DFT results

We ran r2SCAN+rVV10 on the reaction AlEt3 → AlEt2* + Et* (AlEt3 = triethylaluminium) at a full inhibitor layer of (dimethylamino)trimethylsilane (bound by SiMe3(NMe2) → SiC5H14N* + ½ H2; 2.0 per nm²) on clean molybdenum (110) surface (1.54 nm² surface unit cell) (remark: the inhibitors move aside, over an unknown barrier) and found that its Bader charge of the reacting Mo atom at the transition state is 0.03 e, its Bader charge of the reacting Al atom at the transition state is 1.71 e and its Bader charge of the reacting C atom at the transition state is -0.36 e.
We ran r2SCAN+rVV10 on the reaction MoCl5 → MoCl4* + Cl* at a full inhibitor layer of 1-hexyne (bound by BuCCH → C6H9* + ½ H2; 5.4 per nm²), less one molecule per cell, on clean tungsten (110) surface (1.48 nm² surface unit cell) (remark: an unconfirmed saddle; other bonds change too; the inhibitors move aside, over an unknown barrier) and found that its Bader charge of the reacting Mo atom at the transition state is 1.31 e and its Bader charge of the reacting Cl atom at the transition state is -0.57 e.